{"compound": "PrGeSi", "space_group": "I41md", "method": "DFT-r2SCAN", "volume per atom [Å^3/atom]": 22.3}
{"compound": "SeTe", "space_group": "P1, no. 1", "method": "r²SCAN+rVV10", "volume per atom [Å^3/atom]": 30.2}
{"compound": "Mn2Rh", "space_group": "I4/mmm, no. 139", "method": "DFT-r2SCAN", "volume per atom [Å^3/atom]": 14.1}
{"compound": "Ba6Na", "space_group": "P-1, no. 2", "method": "DFT-r2SCAN", "volume per atom [Å^3/atom]": 63.6}